Simulation summary

crystal; system; theory; remark; result
bare Si(100) in the p(2×2) buckled-dimer reconstruction; "C atom (bonded to H, 2 C and Pt; one of 2 alike) of intact adsorbed Pt(MeCp)Me3, adsorption density 0.85 nm⁻²"; r²SCAN+rVV10; "partly dissociated, with a bond stretched by over 18%; at best metastable, as a reacted form is lower"; "bond length C-H 1.09 Å; shortest bond length C-C 1.38 Å; longest bond length C-C 1.46 Å; bond length C-Pt 2.41 Å; height above the adsorbate-free surface's top heavy atom 3.4 Å"
(101)-oriented α-cristobalite SiO2 with a single-silanol surface concentration of 4.9 × 10¹⁴ cm⁻²; "C atom (in C10H10O3Sc; bonded to H, 2 C and Sc; C-C 1.47 to 1.52 Å, C-Sc 2.31 Å) of the adsorbed product of the step O-Sc(C5H5)2* + O3 → O-Sc(C5H5)(C5H5O3)* (earlier: ScCp3 binds at O-H and loses Cp as CpH), adsorption density 0.61 nm⁻²"; r²SCAN+rVV10; the product may have lower forms; "bond length C-H 1.10 Å; height above the adsorbate-free surface's top heavy atom 2.1 Å"
hydroxylated monoclinic ZrO2(-111), with 4.5 bridging OH per nm²; C atom (bonded to 2 H, C and Ru) of intact adsorbed RuCpEt(CO)2, coverage 0.75 per nm²; r²SCAN+rVV10; -; "bond length C-H 1.09 Å; bond length C-C 1.52 Å; bond length C-Ru 2.16 Å; height above the adsorbate-free surface's top heavy atom 4.0 Å"
adsorbate-free Ir (111) facet; "C atom (in C2H5Ga; bonded to 3 H and C) of reacted GaEt3 (split into C2H5Ga (on Ir) and 2 × C2H5 (on Ir)), adsorption density 0.98 nm⁻²"; r²SCAN+rVV10; other products may be lower; "bond length C-H 1.09 Å; bond length C-C 1.53 Å; height above the adsorbate-free surface's top heavy atom 4.2 Å"